{"formula": "Ni5Al2Ge", "sg": "I4/mmm", "xc": "r²SCAN", "germanium 4p occupation number per atom": 3.1, "centre of gravity of the occupied Ge 4p states with respect to the Fermi energy [eV]": -4.82}
{"formula": "BaSrMgBi2", "sg": "Cmc21", "xc": "r²SCAN+rVV10", "first-neighbor distance r(Mg–Bi) [Å]": 2.93, "first-neighbor distance r(Sr–Bi) [Å]": 3.33, "first-neighbor distance r(Ba–Bi) [Å]": 3.54}
{"formula": "trigonal intermetallic Sc₂Rh₃Zn", "sg": "No. 164", "xc": "r²SCAN", "Sc 3d contribution to N(E_F) in states per eV per Sc atom": 0.21, "Rh 4d contribution to N(E_F) in states per eV per Rh atom": 0.15, "Zn 3d contribution to N(E_F) in states per eV per Zn atom": 0.005}
{"formula": "Ta2NiSe7", "sg": "C2/m", "xc": "r²SCAN+rVV10", "44 component of the elastic stiffness tensor in Voigt notation [GPa]": 45.6, "55 component of the elastic stiffness tensor in Voigt notation [GPa]": 18.3, "66 component of the elastic stiffness tensor in Voigt notation [GPa]": 13.7, "15 component of the elastic stiffness tensor in Voigt notation [GPa]": 0.6, "25 component of the elastic stiffness tensor in Voigt notation [GPa]": -1.7, "35 component of the elastic stiffness tensor in Voigt notation [GPa]": -15.5}
{"formula": "monoclinic barium scandium oxide (BaSc₂O₄)", "sg": "No. 15", "xc": "r²SCAN", "mean Bader basin volume V_Bader of Ba [Å³]": 22.9, "mean Bader basin volume V_Bader of Sc [Å³]": 8.6, "mean Bader basin volume V_Bader of O [Å³]": 14.4}
{"formula": "BaPd4B", "sg": "P6/mmm", "xc": "r²SCAN", "main component V_zz of the EFG tensor at B [×10²¹ V/m²]": -0.65, "B quadrupolar asymmetry parameter η_Q": 0.00, "magnitude of e²qQ/h at the B site [MHz]": 0.634, "B NQR frequency ν_NQR (highest line) [MHz]": 0.317}
{"formula": "LaPt2Ge", "sg": "Pnma", "xc": "r²SCAN", "germanium 4s occupation number per atom": 1.4, "centre of gravity of the occupied Ge 4s states with respect to the Fermi energy [eV]": -9.52, "germanium 4p occupation number per atom": 2.8, "centre of gravity of the occupied Ge 4p states with respect to the Fermi energy [eV]": -3.96}
{"formula": "CdZnO2", "sg": "P21", "xc": "r²SCAN", "K/G": 3.89, "longitudinal elastic wave velocity (v_l) [km/s]": 4.20, "shear wave velocity [km/s]": 1.84, "average speed of sound [km/s]": 2.08, "Θ_D [K]": 266, "κ_min [W/m·K]": 0.81}